DFT results

formula, symmetry, system, theory, remark, result
monoclinic Ga₄B₂N₄AsP, Cm, -, r²SCAN, -, computed energy gap 1.34 eV
monoclinic Rb₂TeO₂F₄(110) slab, C2/m, 15.6 Å film, HISS, -, ionization potential (IP) 7.70 eV
monoclinic Au₈Cu₃, C2/m, "neutral interstitial H atom (Hᵢ), 33-atom cell, Cu-rich", r²SCAN+SOC, doubtful: it includes the strain energy of another functional's geometry, defect formation energy 0.69 eV
monoclinic NbMo₃As₆, Cm, -, PET-OMAD-S (machine-learned potential), -, shear modulus (VRH average) 72.79 GPa; modulus of elasticity (Hill average) 181.6 GPa; maximum zone-centre phonon frequency ω_max of the modelled cell 312.3 cm⁻¹; mixing enthalpy with respect to C2/m Mo₂As₃ and C2/m Nb₂As₃ -6.112 meV atom⁻¹; Poisson's ratio (Voigt–Reuss–Hill average) 0.247; polycrystalline longitudinal sound velocity 5.212 km s⁻¹